Compound, Space group, Case, Functional, Remark, Result
rutile SnO2, P42/mnm, "In on Sn's site next to Sb on Sn's site, in its lowest form at each charge", HSE06, not checked against measurements, "relaxation volume (charge +1, Fermi level at the valence band top) 2.3 Å³; relaxation volume (charge +1, Fermi level at the conduction band bottom) 11.1 Å³"
"rupture of the Hf-O bond in Hf(OH)₃-OY(OH)₂(H₂O), a doped or mixed HfO₂ cluster model, by H₃PO₄ (aq)", -, "plus 3 explicit H2O, etchant conc. 1 M, route beginning with attachment of the incoming group to the metal", PBE0-D3(BJ)/SMD//B3LYP-D4, "this method missed its lab check; in ωB97M-V/SMD it lies below a neighboring minimum, so is no barrier from that side; includes the metal's uptake of water; the metal may hold too few waters; forms with a further bridge, which can be much lower, were left out", "Gibbs energy of the second transition state relative to the separated reactants (H transfer, 25 °C) -148.5 kJ/mol"
In-Zn-O in the amorphous phase (In:Zn at. ratio 2:1), -, "O atom (bonded to 1 In and 2 Zn; 3.59 Å from the defect) at an O vacancy (charge +2; the missing O was bonded to 3 In and 1 Zn; nearest metals Zn at 2.1 Å, In at 2.4 Å, In at 2.5 Å, In at 3.0 Å and Zn at 3.7 Å)", LAK on r2SCAN geometries, such values missed their lab check; a learned potential made the glass; includes a lasting rearrangement of the glass, quadrupole coupling C_Q of ¹⁷O 4.27 MHz
lone Zr adatom on stepped Ru(0001) at the B step (triangular microfacet), -, -, RPBE, the same calculation in r2SCAN+rVV10 missed its lab check on barriers, "hopping barrier on the upper terrace 0.355 eV; hopping barrier along the step's foot 0.250 eV; barrier for descending the step by a hop, from its upper edge 0.870 eV; Ehrlich-Schwoebel barrier by a hop (descent saddle less terrace saddle) 0.736 eV; barrier for descending the step by exchange, from its upper edge 0.641 eV; Ehrlich-Schwoebel barrier by exchange (descent saddle less terrace saddle) 0.507 eV"
an O vacancy with added Cl near the interface of amorphous HfO2 on amorphous SiO2, -, 5.5 Å into the amorphous HfO2 from interface 1, HISS, one site in one model; the glass itself may hold the carrier; the same calculation in HSE06 missed its lab check, transition level above valence band of amorphous HfO2 (+1/0) 5.55 eV
BN, F-43m, "Mg on B's site, charge 0, spin 1/2, about C3v symmetry, nucleus: Mg with 4 N at 1.82 to 1.87 Å, part of the defect, 1.87 Å from the atom with the most spin", HSE06, the isotropic part lacks core polarization, isotropic ²⁵Mg hyperfine coupling a 9.72 MHz; axial ²⁵Mg hyperfine coupling b (A∥ = a + 2b) -3.62 MHz
CoFe, Pm3̄m, "stretched along [110], otherwise unconstrained", PBEsol, not checked against measurements; in PBEsol an instability sets in before the peak, engineering tensile strain at the peak stress 25 %
shorted capacitor of wurtzite Al₀.₆₇Sc₀.₃₃N (0001) between a platinum (111) bottom electrode and a tungsten (110) top electrode, -, "8 cation planes thick, ordered alloy with zigzag chains of the rarer cation, fcc Pt and bcc W strained to fit the film, abrupt single-domain model", RPBE on r2SCAN+rVV10 geometries, "not checked against measurements; an electrode reconstructed; such voltages were far off in lab checks, mostly with the wrong sign", "built-in voltage (top electron barrier minus bottom, at zero displacement field) -0.69 V"